DFT results

polar o-HfO2 with 9.38% of the cations replaced by Zn and 4.69% of the O sites left vacant as compensation (stress-free, one quasi-random Hf29Zn3O61 cell) was studied in LDA (remark: not checked against measurements), where its bulk modulus K (VRH) equals 211 GPa and its shear modulus (Voigt–Reuss–Hill average) equals 89 GPa.
orthorhombic Pca2_1 HfO2:Ce with Ce on 6.25% of cation sites and the dopants put into adjacent cation planes in turn, the planes normal to the polar phase's c axis (stress-free, Hf30Ce2O64 cell) was studied in r2SCAN (remark: not checked against measurements), where its bulk modulus K (VRH) equals 217 GPa and its shear modulus (Voigt–Reuss–Hill average) equals 112 GPa.
tetragonal (P42/nmc) HfO2 co-doped with La on 3.12% and Sc on 3.12% of the cation sites, with compensating vacancies on 1.56% of the O sites (stress-free, one quasi-random Hf30LaScO63 cell) was studied in r2SCAN+rVV10 (remark: not checked against measurements; the tetragonal cell is distorted, and is tetragonal only on average), where its bulk modulus K (VRH) equals 182 GPa and its shear modulus (Voigt–Reuss–Hill average) equals 59 GPa.
polar orthorhombic (Pca21) Hf0.5Zr0.5O2 with Sr on 9.38% of the cation sites and compensating vacancies on 4.69% of the O sites (stress-free, one quasi-random Zr15Hf14Sr3O61 cell) was studied in LDA (remark: not checked against measurements), where its bulk modulus K (VRH) equals 200 GPa and its shear modulus (Voigt–Reuss–Hill average) equals 81 GPa.
polar o-ZrO2 with 3.12% of the cations replaced by Ca and 1.56% of the O sites left vacant as compensation (stress-free, one quasi-random Zr31CaO63 cell) was studied in r2SCAN (remark: not checked against measurements), where its bulk modulus K (VRH) equals 201 GPa and its shear modulus (Voigt–Reuss–Hill average) equals 99 GPa.
polar orthorhombic (Pca21) HfO2 with Sc on 6.25% of the cation sites and Nb on 6.25% of the cation sites (stress-free, one quasi-random Hf28Sc2Nb2O64 cell) was studied in LDA (remark: not checked against measurements), where its bulk modulus K (VRH) equals 233 GPa and its shear modulus (Voigt–Reuss–Hill average) equals 118 GPa.
Within r2SCAN+rVV10, polar o-ZrO2 with 6.25% of the cations replaced by Pb and 3.12% of the O sites left vacant as compensation (stress-free, one quasi-random Zr30Pb2O62 cell) (remark: not checked against measurements) is found to have a bulk modulus K (VRH) of 182 GPa and a shear modulus (Voigt–Reuss–Hill average) of 96 GPa.
Within r2SCAN+rVV10, polar Pca2₁ HfO2 with cation-site fractions of 3.12% Y and 3.12% Nb (stress-free, one quasi-random Hf30YNbO64 cell) (remark: not checked against measurements) is found to have a bulk modulus K (VRH) of 224 GPa and a shear modulus (Voigt–Reuss–Hill average) of 119 GPa.
Ce-doped monoclinic ZrO2 (P21/c) with 12.5% of the cations substituted and the dopants clustered on neighboring sites (stress-free, Zr28Ce4O64 cell) was studied in r2SCAN+rVV10 (remark: not checked against measurements), where its bulk modulus K (VRH) equals 140 GPa and its shear modulus (Voigt–Reuss–Hill average) equals 81 GPa.
polar o-HfO2 with 12.5% of the cations replaced by Nd and 3.12% of the O sites left vacant as compensation (stress-free, one quasi-random Hf28Nd4O62 cell) was studied in r2SCAN+rVV10 (remark: not checked against measurements; the polar phase is strongly distorted), where its bulk modulus K (VRH) equals 204 GPa and its shear modulus (Voigt–Reuss–Hill average) equals 93 GPa.
Within LDA, polar o-HfO2 with 12.5% of the cations replaced by B and 3.12% of the O sites left vacant as compensation (stress-free, one quasi-random Hf28B4O62 cell) (remark: not checked against measurements) is found to have a bulk modulus K (VRH) of 188 GPa and a shear modulus (Voigt–Reuss–Hill average) of 86 GPa.
La–Al co-doped polar o-phase ZrO2 (Pca2_1) with La on 3.12% and Al on 3.12% of cation sites, compensated by vacancies on 1.56% of O sites (stress-free, one quasi-random Zr30LaAlO63 cell) was studied in r2SCAN+rVV10 (remark: not checked against measurements), where its bulk modulus K (VRH) equals 188 GPa and its shear modulus (Voigt–Reuss–Hill average) equals 101 GPa.